Computed values

AuCl3Tl (C2/m, No. 12) / DFT-HSE06 / computed bandgap: 1.74 eV